crystal	symmetry	case	theory	result
Al$_{8}$La$_{3}$Sr	Cm	neutral La-on-Al antisite (site 1 of 4), 36-atom supercell, referenced to the pure elements	r2SCAN	E$_{f}$ 1.83 eV
CaRb$_{2}$Se$_{4}$Sn$_{2}$	C2/m	-	HSE06	cell volume per atom 32.6 Å³ per atom